Calculated properties

Formula	Space group	Functional	Result
RhSnS	P2_1/c	r²SCAN	single-crystal elastic constant C11 225 GPa; single-crystal elastic constant C12 78.7 GPa; single-crystal elastic constant C13 69.5 GPa; single-crystal elastic constant C22 253 GPa; single-crystal elastic constant C23 66.9 GPa; single-crystal elastic constant C33 226 GPa
Fr3Lu(PO4)2	P-3m1	r²SCAN	average Bader volume per Fr atom 35.0 Å3; average Bader volume per Lu atom 12.1 Å3; average Bader volume per P atom 2.8 Å3; average Bader volume per O atom 16.2 Å3
TiNiPd	C2/m	r²SCAN	Im ε_inter at ħω = 3 eV 26; Im ε_inter at ħω = 5 eV 9.9
TiNb5C4	C2/m	r²SCAN	abs. cross section per particle volume (small sphere in water, 400–700 nm) 12 μm²/μm³; abs. cross section per particle volume (small sphere in water, 700–1350 nm) 4.4 μm²/μm³
TlCdClF2	P4mm	HSE	computed energy gap 3.7 eV
Ti5Al	Cmmm	r²SCAN	ΔE_f -0.2 eV per atom
Fr3Sb2Br9	P-3m1	r2SCAN+rVV10	m_h (∥ ab) 2.0 mₑ; hole effective mass along c 0.43 mₑ
Sr3LaCr2O8	Amm2	r2SCAN+U shifted to the HSE06 gap	long-wavelength limit of the optical refractive index n_∞ 2.29; optical dielectric constant 5.24; optical birefringence (λ → ∞) 0.522; birefringence at a wavelength of 589 nm 0.097; optical absorption edge at 1 μm⁻¹ (direct transitions only) 1.98 eV; computed absorption onset relative to the band gap 0.08 eV